B3LYP-D4/C-PCM with no outer waters gives [ZnCl2(H2O)2] in aqueous solution (tetrahedral, singlet) a bond distance between Zn and Cl of 2.240 Å and a zinc–water bond length of 2.082 Å.